DFT results

compound; symmetry; case; theory; result
tetragonal AuCu3La2As4; P-4m2; neutral lanthanum-site vacancy (VLa), simulation box of 40 atoms; v2-sregTM; N(E) within ~0.4 eV of E_F 0.263 states/eV per atom
tetragonal Al3Ir2Mn; P4/mmm; (101) surface plane, 11.2 Å thick; HSE12; calculated band gap 0.0 eV
tetragonal Au3Ni; P4/mmm; (110) surface plane, 6.1 Å thick; DFT (PBEsol); "average nearest-neighbor distance 2.644 Å; height difference between the highest and lowest nuclei in the film 4.154 Å; shortest interatomic distance 2.539 Å"
orthorhombic gallium(III) arsenate; C2221; (110) surface plane, 15.0 Å thick; DFT (PBEsol); calculated smallest direct gap 3.287 eV
tetragonal Hg4CdTe5; I-4; neutral interstitial tellurium (Te_i), vs. pure elements, 30 atoms/cell; SevenNet-0 (machine-learned potential); formation energy E_f 0.8 eV
monoclinic AlInPSb; Cc; -; PET-OMat-S (machine-learned potential); θ_D from elastic constants 283.0 K
trigonal Hf3C2N; P-3m1; -; DFT (PBEsol); N(E) within ~0.4 eV of E_F 0.159 states/eV per atom
La2Ir4ZnGe3; P-4m2; -; r²SCAN+SOC; N(E) within ~0.4 eV of E_F 0.506 states/eV per atom